DFT results

Task: estimate the DD-r2SCAN result for P on Si's site next to a vacancy of N in β-Si3N4 [P63/m] (in its lowest form at each charge) (remark: not checked against measurements).
Answer: lowest of the three principal elastic dipole components, charge +2, Fermi level pinned to the VBM (positive = lattice dilation) -14.4 eV, intermediate principal component of the defect elastic dipole in charge state +2, Fermi energy at the valence-band maximum, positive for a defect that expands the host -5.1 eV and largest principal value of the elastic dipole tensor in charge state +2 with the Fermi level at the VBM (positive for lattice expansion) 8.8 eV

Task: estimate the r2SCAN + Boltzmann transport with a constant relaxation time result for L12 Rh3Zr (r2SCAN structure) (remark: this method missed its lab check on Hall coefficients for a constant mean free path).
Answer: weak-field ordinary Hall coefficient at 295 K 1.81 ×10⁻¹⁰ m³/C

Q: What does PBEsol ΔSCF on r2SCAN+rVV10 geometries give for an N atom (in NH2; bonded to 2 H, and to O of the surface; accepting an H bond from O) of reacted NH (turned into NH2 (with H from the slab, on O)) on a-SiO2 with OH coverage of 4.1 nm⁻² (coverage 0.69 per nm²) (remark: not checked against measurements; one small patch, and a learned potential made the glass; the surface is metastable, as it has a lower form; other products may be lower)?
A: The N 1s core-level shift with respect to N bound to 3 H atoms in gaseous NH3 is 1.49 eV.

Task: estimate the PBE0-D3(BJ) result for gaseous TaBr2 (remark: a ground state's spin is unsure).
Answer: μ 0.00 D, E_HOMO -6.04 eV, theoretical energy difference between the LUMO and the HOMO 3.37 eV, zero-point vibrational energy (ZPVE) 3.3 kJ/mol, standard entropy S° at 298 K 324 J/(mol K) and harmonic vibrational frequency of the most intense IR band 282 cm^-1

Q: What does ωB97M-V/SMD//B3LYP-D4 with 12 explicit outer waters give for [HfF(OH)3(H2O)3] in aqueous solution (capped octahedral, singlet)?
A: The sum of IAO charges on the outer-shell water molecules is -0.03 e.

Task: estimate the rev-vdW-DF2 result for CCHC on the (0001) surface of ruthenium precovered with 9.8 oxygen atoms per nm² (1.02 nm² cell).
Answer: net adsorbate charge (Bader partitioning of the electron density) -0.69 e, change in work function due to adsorption -0.31 eV and largest harmonic frequency of the adsorbed species 3045 cm^-1

Q: What does LDA give for perovskite SrTiO3 with 4 Ba for Sr in 8 formula units (one quasi-random cell, (001) film at 0% biaxial strain, space group Cc) (remark: not checked against measurements; for one orientation of the dopants)?
A: The strain energy E_strain relative to the zero-stress cell is 0.0 meV per formula unit and the in-plane stress (σxx + σyy)/2 (tensile positive) is 0.1 GPa.

Q: What does r2SCAN+rVV10 give for bare Si(100), with buckled dimers (p(2×2)) (remark: a thin slab's edges, which may be those of its other face)?
A: The energy of the top of the valence band relative to the vacuum level is -5.32 eV and the CBM energy relative to vacuum is -4.98 eV.